1. AgHg2InS4 (silver mercury indium sulfide) (space group No. 121), (110) surface plane, a half layer of Hg2S2 termination above AgInS2: r2SCAN+rVV10 tensile surface stress averaged over directions 0.3 N/m
2. Ca2Ti3O8 (calcium titanium oxide) (space group No. 12), (100) surface plane, Ca termination above 4 O: r2SCAN tensile surface stress averaged over directions -1.1 N/m